{"compound": "AlC2Hf4Zn", "space_group": "P-6m2, No. 187", "method": "GGA-PBEsol", "cell volume per atom [Å3/atom]": 16.1}
{"compound": "Ba3Hf2S4Se4Sr", "space_group": "P1, No. 1", "method": "GGA-PBEsol", "remark": "doubtful", "hole effective mass mh* harmonically averaged over directions [m_e]": 1.094}
{"compound": "CVW", "space_group": "P-3m1, No. 164", "method": "PET-MAD-S 1.6 (machine-learned potential)", "remark": "without LO-TO splitting", "highest-frequency Γ mode without LO–TO splitting [cm^-1]": 671}
{"compound": "PdNiBr6", "space_group": "R-3", "method": "GGA-PBEsol", "remark": "not the ground state; doubtful", "c44 [GPa]": 17.76, "Poisson's ratio from the Hill-averaged bulk and shear moduli": 0.276, "polycrystalline P-wave velocity [km s⁻¹]": 2.755, "transverse elastic wave velocity in the polycrystal [km s⁻¹]": 1.532, "Debye temperature (elastic) [K]": 177.9}